DFT-HSE06 gives an O vacancy with added S near the interface of amorphous Al2O3 on amorphous InGaZnO4 (5.1 Å into the amorphous Al2O3 from interface 1) (remark: one site in one model) a net spin moment (charge state 0) of 0.00 μB, a length of the S atom's shortest bond, to Al (charge state 0) of 2.161 Å and an intrinsic atomic orbital (IAO) charge of the S atom (charge state 0) of -0.40 e.